Calculated properties

| crystal | symmetry | case | theory | result | observed |
|---|---|---|---|---|---|
| Mg2ScSe3F | P-6m2, no. 187 | -3% isotropic strain within the (0001) plane | DFT-PBEsol | lattice constant a 3.675 Å; lattice constant c 10.37 Å; density 4.784 g/cm³; mean distance to the nearest neighbour 2.508 Å; shortest distance from Sc to its first shell of neighbours 2.122 Å; longest distance from Sc to its first shell of neighbours 2.122 Å | - |
| ε-triiron nitride | - | - | DFT-PBEsol | lattice constant a 4.578 Å; lattice constant c 4.264 Å; density 7.790 g/cm³; mean distance to the nearest neighbour 1.877 Å; shortest distance from Fe to its first shell of neighbours 1.877 Å; longest distance from Fe to its first shell of neighbours 1.877 Å | a = 4.693, c = 4.371 Å (ε), density 7.36 g/cm³ |
| InAlPAs | Pmm2 | - | DFT-PBE | lattice constant a 4.107 Å; lattice constant b 4.136 Å; lattice constant c 5.849 Å; density 4.140 g/cm³; mean distance to the nearest neighbour 2.476 Å | - |
| In2Sc5N7 | I4/mmm, no. 139 | - | DFT-PBE | lattice constant a 3.228 Å; lattice constant c 32.23 Å; density 5.461 g/cm³; mean distance to the nearest neighbour 2.253 Å; shortest distance from In to its first shell of neighbours 2.283 Å; longest distance from In to its first shell of neighbours 2.374 Å | - |
| Sr2HfSnO6 | C2/m | at 3 GPa | DFT-PBE | lattice constant a 9.966 Å; lattice constant b 5.767 Å; lattice constant c 5.796 Å; density 6.962 g/cm³; mean distance to the nearest neighbour 2.158 Å; shortest distance from Sn to its first shell of neighbours 2.073 Å | - |
| ErFe2SiC | Cmcm | - | DFT-PBE | lattice constant a 3.717 Å; lattice constant b 10.40 Å; lattice constant c 6.693 Å | - |
| Fe2Mn | C2/m, no. 12 | +1.5% isotropic strain within the (001) plane | DFT-PBEsol | lattice constant a 7.831 Å; lattice constant b 3.493 Å; lattice constant c 2.436 Å; density 8.725 g/cm³; mean distance to the nearest neighbour 2.432 Å; shortest distance from Fe to its first shell of neighbours 2.431 Å | - |
| ScYN2 | Cm, no. 8 | - | DFT-PBEsol | lattice constant a 10.95 Å; lattice constant b 3.298 Å; lattice constant c 9.367 Å; density 5.270 g/cm³; mean distance to the nearest neighbour 2.285 Å; β of the conventional cell 115.3 ° | - |
| CdHgBr4 | - | sheet, +1.6% uniaxial strain in its plane, at right angles to a shortest lattice vector | DFT-PBE | lattice constant a 4.067 Å; lattice constant b 7.226 Å; mean distance to the nearest neighbour 2.829 Å; height between the outermost atoms 3.147 Å; shortest distance from Br to its first shell of neighbours 2.814 Å; longest distance from Br to its first shell of neighbours 2.927 Å | - |
| Ge2STe | P4/mmm, no. 123 | at 3 GPa | DFT-PBE | lattice constant a 4.000 Å; lattice constant c 5.661 Å; density 5.590 g/cm³; mean distance to the nearest neighbour 2.828 Å; shortest distance from Te to its first shell of neighbours 2.828 Å; longest distance from Te to its first shell of neighbours 2.830 Å | - |
| GaInPSb | P3m1, no. 156 | -1% isotropic strain within the (0001) plane | DFT-PBE | lattice constant a 4.230 Å; lattice constant c 7.202 Å; density 5.018 g/cm³; mean distance to the nearest neighbour 2.582 Å; shortest distance from Sb to its first shell of neighbours 2.699 Å; longest distance from Sb to its first shell of neighbours 2.757 Å | - |
| BiSb5Se9 | - | sheet | DFT-PBEsol | lattice constant a 6.961 Å; mean distance to the nearest neighbour 2.818 Å; height between the outermost atoms 6.866 Å; shortest distance from Se to its first shell of neighbours 2.756 Å; longest distance from Se to its first shell of neighbours 2.999 Å | - |
| Bi2Te3 (dibismuth tritelluride) | R-3m, no. 166 | +1.2% isotropic strain within the (0001) plane | PBE+D3(BJ) | lattice constant a 4.440 Å; lattice constant c 29.88 Å; density 7.820 g/cm³; mean distance to the nearest neighbour 3.114 Å; shortest distance from Te to its first shell of neighbours 3.079 Å; longest distance from Te to its first shell of neighbours 3.252 Å | unstrained Bi2Te3 (C33, R-3m): a = 4.37, c = 30.42 Å; unstrained Bi2Te3 (R-3m): density 7.5 g/cm³ (solid at its melting point) |
| PbSrSn2O6 | P-6m2 | at 6 GPa | DFT-r2SCAN | lattice constant a 5.542 Å; lattice constant c 5.359 Å; density 7.318 g/cm³; mean distance to the nearest neighbour 2.207 Å; shortest distance from Sn to its first shell of neighbours 2.064 Å; longest distance from Sn to its first shell of neighbours 2.069 Å | - |
| PtHfTe4 | P2/m, no. 10 | - | PBE+D3(BJ) | lattice constant a 6.086 Å; lattice constant b 3.995 Å; lattice constant c 6.661 Å; density 9.067 g/cm³; mean distance to the nearest neighbour 2.769 Å; β of the conventional cell 91.30 ° | - |
| HfTiN | Cmmm | -1.5% biaxial strain in the (001) plane | DFT-PBEsol | lattice constant a 6.847 Å; lattice constant b 7.376 Å; lattice constant c 3.146 Å; density 10.05 g/cm³; mean distance to the nearest neighbour 2.093 Å; shortest distance from Hf to its first shell of neighbours 2.150 Å | - |
| Cd3Se2Te | Cmc21 | -2.4% uniaxial strain along [100] | DFT-PBEsol | lattice constant a 12.87 Å; lattice constant b 7.690 Å; lattice constant c 7.222 Å; density 5.787 g/cm³; mean distance to the nearest neighbour 2.655 Å; shortest distance from Te to its first shell of neighbours 2.791 Å | - |
| YTaSe4 | Cmc21 | at 1.5 GPa | DFT-PBE | lattice constant a 5.030 Å; lattice constant b 17.37 Å; lattice constant c 6.807 Å; density 6.541 g/cm³; mean distance to the nearest neighbour 2.599 Å | - |
| Ga2SeS | P3m1, no. 156 | - | PBE+D3(BJ) | lattice constant a 3.694 Å; lattice constant c 15.62 Å; density 4.505 g/cm³; mean distance to the nearest neighbour 2.418 Å; shortest distance from S to its first shell of neighbours 2.382 Å; longest distance from S to its first shell of neighbours 2.382 Å | - |
| Pd4HfTe5Se5 | P3m1, no. 156 | - | r2SCAN+rVV10 | lattice constant a 3.883 Å; lattice constant c 26.98 Å; density 7.719 g/cm³; mean distance to the nearest neighbour 2.651 Å | - |
| PdFe2Cr3O8 | C2/m, no. 12 | - | PBE+U | lattice constant a 10.39 Å; lattice constant b 6.154 Å; lattice constant c 6.221 Å; β of the conventional cell 126.6 ° | - |
| AlSc2Y2N5 | Cm, no. 8 | -3.6% [100] uniaxial strain | DFT-PBEsol | lattice constant a 9.759 Å; lattice constant b 4.651 Å; lattice constant c 7.085 Å; density 5.093 g/cm³; mean distance to the nearest neighbour 2.110 Å; shortest distance from Al to its first shell of neighbours 1.991 Å | - |
| Ni2SrGe2 | I4/mmm, no. 139 | at 3 GPa | DFT-PBE | lattice constant a 4.150 Å; lattice constant c 10.16 Å; density 6.650 g/cm³; mean distance to the nearest neighbour 2.545 Å; shortest distance from Sr to its first shell of neighbours 3.250 Å; longest distance from Sr to its first shell of neighbours 4.150 Å | Ni2SrGe2 (ThCr2Si2 type, I4/mmm) at ambient pressure: a = 4.178, c = 10.252 Å (polycrystal, powder X-ray diffraction) |
| Pd (palladium) | Fm-3m, no. 225 | at 20 GPa | DFT-PBE | lattice constant a 3.822 Å; density 12.66 g/cm³; mean distance to the nearest neighbour 2.703 Å; shortest distance from Pd to its first shell of neighbours 2.703 Å; longest distance from Pd to its first shell of neighbours 2.703 Å; change in volume -8.757 % | Pd (face-centered cubic, Fm-3m) at ambient pressure: density 12.023 g/cm³ (293 K); Pd (fcc, Fm-3m) at ambient pressure: a = 3.891 Å |